We ran r2SCAN meta-GGA on Bi2 Co2 Sc1 V1 [I-42d, tetragonal] and found that its density is 9.59 g/cc, its E_compound − E_competing phases is 181 meV atom⁻¹ and its cohesive energy of the solid is 3.94 eV/atom. When Ti22Ta2O49 [Pm] is calculated with r2SCAN+U, the shear modulus G is 61 GPa and the Young's modulus (Y) is 165 GPa.